DFT results

r2SCAN+rVV10 gives Bi2 Ca1 Rh1 (Cmcm) a density of states at the Fermi energy of 0.30 per eV per atom.